First-principles data

formula	case	theory	remark	impurity segregation energy from substitutional solution in bulk copper, energetically most favourable site (negative if bound) [eV]
Ga at the Σ13 (320)[001] symmetric tilt grain boundary in fcc Cu	one solute atom per 0.69 nm²	RPBE	the same calculation in r2SCAN missed its lab check	-0.16